Computed values

Formula & Case & Theory & Remark & Result \\
\hline
the reaction Ru(EtCp)(dmpd)* + O* → Ru(cyclo[C(CHCH3)CHCHCHCH])(dmpd)* + OH* on Ru(0001) & dmpd: 2,4-dimethylpentadienyl & harmonic transition-state theory on RPBE//rev-vdW-DF2 & an adsorbed state has a lower form, perhaps behind a barrier; no saddle, and the path may rise further & log₁₀(k$_1$/s⁻¹), forward step, per site with θ = 1 for each adsorbed reactant, T = 200 °C -1.2; log₁₀(k$_1$/s⁻¹), forward step, per site with θ = 1 for each adsorbed reactant, T = 300 °C 1.2; log₁₀(k$_1$/s⁻¹), forward step, per site with θ = 1 for each adsorbed reactant, T = 400 °C 2.9 \\
CO$_2$* → CO* + O* on Mo(321) & - & harmonic transition-state theory on r2SCAN+rVV10//rev-vdW-DF2 & the same calculation in rev-vdW-DF2 missed its lab check on barriers & log10 of the forward rate coefficient in s⁻¹ at 200 °C 8.3; log10 of the forward rate coefficient in s⁻¹ at 300 °C 9.1; log10 of the forward rate coefficient in s⁻¹ at 400 °C 9.7; lg(k$_{rev}$/s⁻¹) at 300 °C, site-normalised, unit coverages -3.0; log10 of the reactive sticking coefficient at 300 °C 0.0 \\